When Cr3Hf2N7Ti2 (No. 160) (at 3 gigapascals) is calculated with DFT (PBEsol), the a-axis length is 3.048 angstrom, the c-axis length is 49.13 angstrom, the crystal density is 8.907 g/cc, the mean nearest-neighbor separation is 2.090 angstrom, the minimum distance from Cr to its nearest neighbors is 2.044 angstrom and the distance from chromium to the furthest atom in its first coordination sphere is 2.092 angstrom.
We ran r2SCAN meta-GGA on Al2MoTi3 (No. 65) ((100) biaxial strain, ε = +3%) and found that its a-axis length is 4.443 angstrom, its b is 13.98 angstrom, its c-axis length is 6.426 angstrom, its crystal density is 4.882 g/cc, its mean nearest-neighbor separation is 2.725 angstrom and its minimum distance from Mo to its nearest neighbors is 2.689 angstrom.
As measured, BaCu2SnS4 (trigonal, P31) has a density of 4.532 g/cm³ (directly measured density). We ran HSE06 hybrid DFT on CBTS (No. 23) and found that its a-axis length is 6.382 angstrom, its b is 7.472 angstrom, its c-axis length is 8.207 angstrom, its crystal density is 4.340 g/cc, its mean nearest-neighbor separation is 2.360 angstrom and its minimum distance from Ba to its nearest neighbors is 3.314 angstrom.
In the lab, Cu2SnTe3 (cubic, F-43m) shows a density of 6.29 g/cm³ (X-ray density from lattice parameters). We ran r2SCAN meta-GGA on Cu2SnTe3 (Cmc21) and found that its a-axis length is 12.94 angstrom, its b is 7.456 angstrom, its c-axis length is 7.146 angstrom, its crystal density is 6.055 g/cc, its mean nearest-neighbor separation is 2.608 angstrom and its minimum distance from Te to its nearest neighbors is 2.573 angstrom.